Formula & Space group & System & Theory & Result & experiment \\
\hline
CrTi2NbN4 & R3m & neutral vacancy on the N sublattice (next to 6 Ti), 32 atoms/cell & GGA-PBEsol & N(E) within ~0.4 eV of E_F 0.439 states/eV per atom; near-E_F spin polarization 5.01 %; maximum local spin moment 1.977 μ_B & - \\
stannite Cu2HgSnSe4 & - & Ge incorporated on the Sn sublattice, substitution level 1/4 & r2SCANh & computed widest gap in the density of states around E_F 0.251 eV; computed highest occupied to lowest unoccupied eigenvalue gap 0.251 eV & undoped Cu2HgSnSe4 (tetragonal, I-42m): band gap 0.17 eV \\
Ti2FeRh5B2 & P4/mbm & neutral B vacancy, 40-atom cell & r2SCAN+rVV10 & N(E) within ~0.4 eV of E_F 0.605 states/eV per atom; maximum local spin moment 3.475 μ_B & - \\
Sr2Pd2Bi3 & C2/m & (100) surface, 15.9 Å film & GGA-PBEsol & N(E) within ~0.2 eV of E_F 0.387 states/eV per atom & - \\
Al2SiS & I-42d & Zn substituting for Al, 1 in 32 & optB88-vdW & net spin magnetisation per cell 1 μ_B; maximum local spin moment 0.204 μ_B & - \\
Ir2ZnAl & P4/mmm & - & MACE-MPA-0 (machine-learned potential) & G_VRH 111.9 GPa; VRH-averaged elastic modulus E 289.2 GPa; elastic stiffness c11 395.9 GPa; elastic stiffness c12 136.1 GPa; elastic stiffness c13 170.3 GPa; elastic stiffness c33 348.1 GPa & - \\
AgIn5(010) surface & Cmmm & thickness t = 13.1 Å & r2SCAN+D3(BJ) & WF 4.25 eV & - \\
Ga2S2Te(010) surface & Cc & thickness t = 6.9 Å & HSE & computed smallest valence-to-conduction band gap at the same k-point 1.979 eV & - \\
SrPt4P6 & C2/c & As incorporated on the P sublattice (site 3 of 3), substitution level 1/24 & GGA-PBEsol & substitution energy E_sub 0.47 eV & - \\
Ta2Mo & I4/mmm & - & r2SCAN+SOC & N(E) within ~0.2 eV of E_F 0.919 states/eV per atom; mean Fermi velocity ⟨v_F⟩ 4.818 10⁵ m/s & - \\
FeIr2Rh & I4/mmm & (100) surface, 5.7 Å film & r²SCAN & surface energy per unit area 2.90 J m-2 & - \\
Ag4Te11SI4 & P1 & pair arrangement: intermediate & HSE & lattice constant a 10.39 Å; lattice constant b 10.14 Å; unit-cell edge length c 16.22 Å; minimum distance between the two sulfur atoms 3.678 Å & - \\